Computed values

PrLi2Br3 (R3m)
functional: r2SCAN meta-GGA
remark: 4f moments left out
total magnetic moment per atom: 0.00 μB/atom